Simulation summary

WC predicts that Ti₃Ru(110) surface (P4/mmm) (8.6 Å film) has an E_vac − E_F of 3.63 eV. DFT-r2SCAN predicts that a neutral W vacancy (site 2 of 5) in Ta2W5MoN8 (P1) (32-atom cell) has a mean density of states in a window of roughly ±0.4 eV centred on E_F of 0.356 states/eV per atom. B3LYP gives ordered OsSbTe₀.₇₅S₀.₂₅ (P1) (remark: doubtful: it includes the strain energy of another functional's geometry) a mixing energy relative to OsSbTe and OsSbS in the P21/c structure of 41.28 meV atom⁻¹. DFT-PBEsol predicts that YZrZn₆ (P6̄m2) has an average volume per atom of 16.6 Å3/atom.